Task: estimate the DFT (PBE) result for SrAl2ZrO6 in R32 (at 6 GPa).
Answer: lattice constant a 5.250 Å, lattice constant c 12.72 Å, density 5.394 g/cm³, mean distance to the nearest neighbour 1.952 Å, shortest distance from Zr to its first shell of neighbours 2.069 Å and longest distance from Zr to its first shell of neighbours 2.069 Å